DFT results

| Crystal | Method | Remark | Work of separation per unit area [J m⁻²] |
|---|---|---|---|
| YZn(110) on a ScAlO₃(100) substrate | r²SCAN+rVV10 | this method failed a lab check: work of separation | 2.08 |